gallium chloride GaCl$_3$, two-dimensional crystal by PBEsol → mean nearest-neighbour distance 2.366 angstrom, out-of-plane distance between the outermost atoms 2.717 angstrom, lattice parameter a 6.020 angstrom, average nearest-neighbor distance at the 6-coordinate Ga site 2.366 angstrom
ScBN$_2$ (space group R3m), on the lattice of InBN2 by PBEsol → mean nearest-neighbour distance 1.722 angstrom, average nearest-neighbor distance at the 4-coordinate Sc site 2.042 angstrom
InVO4 (space group I41/a), +1.5% uniaxial strain along [110], other dimensions held by PBEsol → mean nearest-neighbour distance 1.820 angstrom, min. V–1NN distance 1.733 angstrom, distance from V to its farthest first-shell neighbor 1.740 angstrom
Y2CuO4 (space group I4/mmm), on the lattice of Gd2CuO4 by PBEsol → mean nearest-neighbour distance 2.110 angstrom, average nearest-neighbor distance at the 4-coordinate Y site 2.246 angstrom